{"compound": "hexagonal strontium monoxide (SrO)", "space_group": "P6₃/mmc, #194", "method": "r²SCAN", "E_f [eV atom⁻¹]": -2.94, "lab value": "SrO (NaCl type, Fm-3m): formation enthalpy -3.059 eV/atom"}
{"compound": "rhombohedral MgB₂N₂", "space_group": "R-3m, #166", "method": "r²SCAN", "E_f [eV atom⁻¹]": -0.69}
{"compound": "tetragonal Sr₂CaMgSn₂", "space_group": "P-4m2, #115", "method": "r²SCAN", "E_f [eV atom⁻¹]": -0.71}
{"compound": "trigonal CaZn₂N₂", "space_group": "P-3m1, #164", "method": "HSE06", "E_f [eV atom⁻¹]": -0.40}
{"compound": "orthorhombic Sc₂HfSe₄", "space_group": "Cmmm, #65", "method": "r2SCAN+rVV10", "E_f [eV atom⁻¹]": -1.78}
{"compound": "YRu2RhB2", "space_group": "Cmmm", "method": "r²SCAN", "E_f [eV atom⁻¹]": -0.62}
{"compound": "SrGa2Sb2O7", "space_group": "R32", "method": "r²SCAN", "E_f [eV atom⁻¹]": -2.01}
{"compound": "rhombohedral NbSeF₃", "space_group": "R3m, #160", "method": "r2SCAN+D4", "E_f [eV atom⁻¹]": -2.44}
{"compound": "HfZrSiBr2", "space_group": "P3m1", "method": "r2SCAN+rVV10", "E_f [eV atom⁻¹]": -1.17}
{"compound": "tetragonal Li₂ZnO₂", "space_group": "P-4m2, #115", "method": "HSE06", "E_f [eV atom⁻¹]": -1.68}
{"compound": "CsHTe·H2O", "space_group": "Cm", "method": "r²SCAN", "E_f [eV atom⁻¹]": -0.84}
{"compound": "orthorhombic Li₂GeP₂", "space_group": "Fdd2, #43", "method": "r²SCAN", "E_f [eV atom⁻¹]": -0.50}
{"compound": "trigonal TaB₂Se₄", "space_group": "P3m1, #156", "method": "r²SCAN", "E_f [eV atom⁻¹]": -0.50}
{"compound": "tetragonal ordered Hf₀.₅Ti₀.₅Pd₂Pt", "space_group": "I4/mmm, #139", "method": "r²SCAN", "E_f [eV atom⁻¹]": -0.87}
{"compound": "monoclinic Ca₂CdWO₆", "space_group": "P2₁/c, #14", "method": "r²SCAN", "E_f [eV atom⁻¹]": -2.64}
{"compound": "rhombohedral bromine trichloride (BrCl₃)", "space_group": "R-3, #148", "method": "r2SCAN+rVV10", "E_f [eV atom⁻¹]": -0.10}
{"compound": "triclinic Li₄Si₂B₂O₉", "space_group": "P1, #1", "method": "r²SCAN", "E_f [eV atom⁻¹]": -2.66}
{"compound": "TaNb2MoCo2", "space_group": "Fmm2", "method": "r²SCAN", "E_f [eV atom⁻¹]": -0.07}
{"compound": "orthorhombic MgZnPI", "space_group": "Pna2₁, #33", "method": "r²SCAN", "E_f [eV atom⁻¹]": -0.68}
{"compound": "orthorhombic CsCuO₂", "space_group": "Cmcm, #63", "method": "r²SCAN", "E_f [eV atom⁻¹]": -1.14}
{"compound": "monoclinic Ge₂P₂S₆", "space_group": "Pc, #7", "method": "r2SCAN+rVV10", "E_f [eV atom⁻¹]": -0.29}
{"compound": "orthorhombic LiAuSe", "space_group": "Cmme, #67", "method": "r2SCAN+rVV10", "E_f [eV atom⁻¹]": -0.68}
{"compound": "B1 indium mononitride", "method": "r²SCAN", "E_f [eV atom⁻¹]": 0.07, "lab value": "InN (wurtzite, P63mc): formation enthalpy -21 kJ/mol (298 K)"}
{"compound": "trigonal LaMg₂P₂", "space_group": "P-3m1, #164", "method": "PBE", "E_f [eV atom⁻¹]": -1.01}
{"compound": "orthorhombic CsNaRhH₅", "space_group": "Pma2, #28", "method": "r²SCAN", "E_f [eV atom⁻¹]": -0.31}
{"compound": "orthorhombic CsInSBr₂", "space_group": "Pmc2₁, #26", "method": "r2SCAN+rVV10", "E_f [eV atom⁻¹]": -1.33}
{"compound": "NaPtAs", "space_group": "P21/c", "method": "r²SCAN", "E_f [eV atom⁻¹]": -0.59}
{"compound": "tetragonal MgIn₂", "space_group": "P4/mmm, #123", "method": "r²SCAN", "E_f [eV atom⁻¹]": -0.09}
{"compound": "orthorhombic PdBi", "space_group": "Cmcm, #63", "method": "PBE", "E_f [eV atom⁻¹]": -0.29}
{"compound": "triclinic HgCrF₈", "space_group": "P-1, #2", "method": "r2SCAN+rVV10", "E_f [eV atom⁻¹]": -1.95}
{"compound": "tetragonal La₂AgN₂I₂", "space_group": "I4/mmm, #139", "method": "r2SCAN+rVV10", "E_f [eV atom⁻¹]": -1.12}
{"compound": "tetragonal BaBeSb₂", "space_group": "P4/nmm, #129", "method": "r2SCAN+rVV10", "E_f [eV atom⁻¹]": -0.62}